Calculated properties

formula, theory, remark, result
B monomer on Ta(100), transition-state theory on r2SCAN+rVV10, this method missed its lab check on barriers, "surface-diffusion hop rate per path, lowest-barrier direction, 25 °C 1.3e-24 s⁻¹; surface-diffusion hop rate per path, lowest-barrier direction, 100 °C 3.6e-17 s⁻¹; surface-diffusion hop rate per path, lowest-barrier direction, 250 °C 1.1e-08 s⁻¹; surface-diffusion hop rate per path, lowest-barrier direction, 400 °C 0.00054 s⁻¹"
single Co adatom on Rh(111) with both in-plane lattice constants reduced by 1.5%, transition-state theory on r2SCAN+rVV10 with PBEsol's prefactor, "not checked against measurements; the slab's magnetism may be an artefact; only a scale, as the barrier is under 3 kT", "surface-diffusion hop rate per path, lowest-barrier direction, 250 °C 1.9e+11 s⁻¹; surface-diffusion hop rate per path, lowest-barrier direction, 400 °C 3.5e+11 s⁻¹"